Calculated properties

Compound & Symmetry & Case & Theory & Remark & D(E) averaged from about 0.2 eV below to about 0.2 eV above E$_{F}$ [states/eV per atom] \\
\hline
LaPdGaAl$_{2}$ & Imm2 & (100) slab, 8.6 Å film & DFT-LDA & - & 0.696 \\
Ni$_{2}$CuIn$_{2}$ & P3m1 & (11$\bar{2}$0) slab, 4.2 Å film & r²SCAN & - & 0.650 \\
Ir$_{2}$ZnAl & Fm$\bar{3}$m & (110) slab, 8.5 Å film & HSE & - & 0.324 \\
Co$_{3}$AuSn$_{2}$ & P$\bar{3}$m1 & (10$\bar{1}$0) slab, 3.7 Å film & r²SCAN & doubtful & 0.644 \\
AgCuAu2Sn2 & Cmme & (110) surface, 5.3 Å film & r²SCAN+SOC & - & 0.380 \\
SrLa$_{2}$ & I4/mmm & (110) slab, 10.6 Å film & r²SCAN & - & 1.504 \\
UMn$_{4}$P$_{2}$ & P4$_{2}$/mnm & (100) slab, 10.4 Å film & r²SCAN & doubtful: the cells may be in different spin or electronic states, so their differences needn't come from the stated change & 1.403 \\
TaAu$_{4}$ & I4/mmm & - & HSE & - & 0.377 \\
RuB$_{2}$ & Pmmn & (110) slab, 4.9 Å film & r²SCAN & - & 0.374 \\
SrCa$_{2}$Al & P4mm & (110) slab, 10.9 Å film & HSE & - & 0.675 \\
Au2Ga2Sn & P63/mmc & - & HISS & - & 0.273 \\
La$_{2}$NiSn$_{4}$ & Amm2 & (010) slab, 11.3 Å film & SOGGA & - & 0.818 \\
Sc$_{2}$PtPd & - & (110)-cut slab, about 9 Å thick, with Li for the outermost Pd & DFT-LDA & - & 0.879 \\
Ag$_{3}$Cu$_{2}$ & P4/nmm & (101) slab, 5.6 Å film & GGA-PBEsol & - & 0.287 \\
marcasite-type NiSe$_{2}$ & Pnnm & (001) slab, 7.3 Å film & r²SCAN & - & 0.451 \\
SrPt2SnAs & P21/m & - & rMS-RPBEl & - & 0.448 \\
Hf$_{6}$CN$_{5}$ & Cmmm & (010) slab, 20.4 Å film & GGA-PBEsol & - & 0.258 \\
tetragonal GeP & I4mm & (110) surface, 7.5 Å film & r²SCAN & - & 0.380 \\
La$_{2}$NiAl$_{4}$Ge$_{2}$ & I4/mmm & (100) slab, 4.2 Å film & HISS+SOC & - & 0.433 \\
SrCu$_{2}$As$_{2}$ & P4/nmm & (100) slab, 4.2 Å film & r²SCAN & - & 0.400 \\
YbCu2Si2 & - & (100) film, about 8 Å thick, with Pt for the outermost Cu & HSE & - & 0.480 \\
PtNi$_{4}$Cu$_{4}$ & I4/mmm & - & DFT-LDA & - & 1.127 \\
TaW$_{2}$MoP$_{4}$ & P$\bar{6}$m2 & - & HISS & - & 0.299 \\
Ba$_{3}$MgAg$_{2}$ & P4/mmm & (110) slab, 11.4 Å film & HISS & - & 0.960 \\